Computed values

| Compound | Symmetry | Case | Theory | Strain-induced change in total energy [meV per atom] | Average in-plane stress (tensile positive) [GPa] |
|---|---|---|---|---|---|
| WZrO5 | Pm | biaxially strained by -1.5% in the (100) plane | PET-MAD-S 1.6 (machine-learned potential) | 4.737 | -3.832 |